DFT results

zinc-blende gallium(III) arsenide, As_Ga-O_As, defect charge of -1 | r2SCAN (remark: such values missed their lab check; one k-point can split like atoms by about 0.3 eV) | initial-state As 3d binding-energy shift from the perfect crystal (one atom 1.4 Å from the defect's centre) 0.32 eV | initial-state As 3d binding-energy shift from the perfect crystal (one atom 3.5 Å from the defect's centre, the lower in value of 2 sorts there) -0.78 eV | initial-state As 3d binding-energy shift from the perfect crystal (mean over 2 atoms 3.5 Å from the defect's centre, the higher in value of 2 sorts there) 0.10 eV | initial-state As 3d binding-energy shift from the perfect crystal (one atom 3.8 Å from the defect's centre) -0.14 eV | initial-state As 3d binding-energy shift from the perfect crystal (mean over 2 atoms 4.0 Å from the defect's centre) -0.24 eV | initial-state As 3d binding-energy shift from the perfect crystal (mean over 2 atoms 4.1 Å from the defect's centre) -0.36 eV